Computed values

Si [Fd-3m], Pt on Si's site at the Lomer edge dislocation, Burgers vector 1/2⟨110⟩, line along ⟨110⟩, glide plane (001), core structure: 5/7 ring, one defect per 15.4 Å of line | HSE06 on r²SCAN geometries (remark: not checked against measurements; the crystal between the cell's cores is strongly sheared) | most stable charge state at the dislocation core with the Fermi level at mid-gap 0.00 e | stable q (bulk site, E_F − E_V = E_g/2) 0.00 e | bulk defect level (+2/+1) above E_v 0.07 eV | bulk defect level (+1/0) above E_v 0.35 eV | bulk defect level (0/-1) above E_v 0.88 eV
an extra Ga atom in amorphous SiO2, Fermi level at mid-gap | HSE06 on r²SCAN geometries (remark: not checked against measurements; a learned potential made the glass) | equilibrium charge state 1 e
Al atom dissolved interstitially in amorphous Sc2O3, Fermi level at mid-gap | HSE06 on r²SCAN geometries (remark: not checked against measurements; a learned potential made the glass) | equilibrium charge state 3 e
Ir atom dissolved interstitially in amorphous Al2O3, Fermi level at mid-gap | DD-PBE0 on r²SCAN geometries (remark: not checked against measurements; a learned potential made the glass) | equilibrium charge state 1 e
Mg atom dissolved interstitially in amorphous Al3O3N, Fermi level at mid-gap | PBEsol on r²SCAN geometries (remark: not checked against measurements; a learned potential made the glass) | equilibrium charge state 2 e
excess Zn atom dissolved in OSG (SiCOH) with 1 methyl : 3 Si, Fermi level at mid-gap | r2SCAN meta-GGA (remark: not checked against measurements; the glass is a bond-switching model; no lower charge was tried) | equilibrium charge state 0.00 e
an extra Ru atom in amorphous HfO2, Fermi level at mid-gap | HSE06 on r²SCAN geometries (remark: not checked against measurements; a learned potential made the glass) | equilibrium charge state 2 e
GaAs [F-43m, cubic], Be_Ga at the Ga core of the 90° Shockley partial dislocation, Burgers vector 1/6⟨112⟩, line along ⟨110⟩, glide plane (111), core structure: glide set, with the double-period reconstruction, one defect per 16.0 Å of line | HSE06 on r²SCAN geometries (remark: not checked against measurements) | most stable charge state at the dislocation core with the Fermi level at mid-gap 1 e | stable q (bulk site, E_F − E_V = E_g/2) -1 e
copper interstitial in hydrogenated silicon nitride glass (SiN:H), 20 at.% hydrogen, Fermi level at mid-gap | r2SCAN meta-GGA (remark: not checked against measurements; the glass is a bond-switching model; the guest binds to a flaw of the glass in some cells) | equilibrium charge state 1 e